First-principles data

HSE03 gives Ti$_{3}$In (No. 221) (remark: doubtful) a mean Fermi velocity ⟨v$_{F}$⟩ of 2.485 10⁵ m/s. r²SCAN gives Pd$_{2}$AsTe (No. 187) (remark: doubtful) a mean Fermi velocity ⟨v$_{F}$⟩ of 5.968 10⁵ m/s. r²SCAN gives BaSrPt (P3m1) (remark: doubtful) a mean Fermi velocity ⟨v$_{F}$⟩ of 4.125 10⁵ m/s. PBEsol predicts that Sr$_{2}$MgAu (No. 123) (remark: doubtful) has a mean Fermi velocity ⟨v$_{F}$⟩ of 4.077 10⁵ m/s. PBEsol predicts that HfZr$_{2}$Ag (No. 123) (remark: doubtful) has a mean Fermi velocity ⟨v$_{F}$⟩ of 2.652 10⁵ m/s. PBEsol gives Ra$_{2}$Sn (No. 225) a mean Fermi velocity ⟨v$_{F}$⟩ of 1.941 10⁵ m/s, a shear modulus (VRH average) of 9.62 GPa, a Young's modulus (Voigt–Reuss–Hill average) of 24.51 GPa, a C$_{11}$ of 37.67 GPa, a C$_{12}$ of 8.36 GPa and a C$_{44}$ of 7.21 GPa. r2SCAN+rVV10 predicts that L12-ordered AgCu$_{3}$ (remark: doubtful) has a mean Fermi velocity ⟨v$_{F}$⟩ of 8.984 10⁵ m/s. HSE03 gives Ca$_{2}$PtAu (No. 123) a mean Fermi velocity ⟨v$_{F}$⟩ of 8.104 10⁵ m/s. optB88-vdW gives HfZrN$_{2}$ (No. 187) (remark: doubtful) a mean Fermi velocity ⟨v$_{F}$⟩ of 4.631 10⁵ m/s. OFR2 predicts that L12 Au$_{3}$Cu has a mean Fermi velocity ⟨v$_{F}$⟩ of 9.022 10⁵ m/s. TM predicts that MgYPt$_{2}$ (No. 123) (remark: doubtful) has a mean Fermi velocity ⟨v$_{F}$⟩ of 7.146 10⁵ m/s. PBEsol gives RhCo$_{3}$ (No. 123) a mean Fermi velocity ⟨v$_{F}$⟩ of 2.842 10⁵ m/s, a spin polarization ratio near the Fermi energy of -34.46 %, a shear modulus (VRH average) of 114.7 GPa, a Young's modulus (Voigt–Reuss–Hill average) of 295.8 GPa, a C$_{11}$ of 415.8 GPa and a C$_{12}$ of 103.0 GPa. HSE06 predicts that L12 Pt$_{3}$Ag (No. 221) (remark: doubtful) has a mean Fermi velocity ⟨v$_{F}$⟩ of 4.971 10⁵ m/s. r²SCAN predicts that ZnAl$_{3}$ (No. 123) (remark: doubtful) has a mean Fermi velocity ⟨v$_{F}$⟩ of 10.97 10⁵ m/s. TM predicts that Ba$_{2}$Ag (No. 164) (remark: doubtful) has a mean Fermi velocity ⟨v$_{F}$⟩ of 3.027 10⁵ m/s. mBEEF gives Ti3Te (Pm-3m) (remark: doubtful) a mean Fermi velocity ⟨v$_{F}$⟩ of 2.510 10⁵ m/s. r²SCAN gives CsCl-type CaPd (Pm-3m) (remark: doubtful) a mean Fermi velocity ⟨v$_{F}$⟩ of 7.077 10⁵ m/s. MS-PBEl gives Sc$_{2}$HfGa (No. 123) (remark: doubtful) a mean Fermi velocity ⟨v$_{F}$⟩ of 2.934 10⁵ m/s.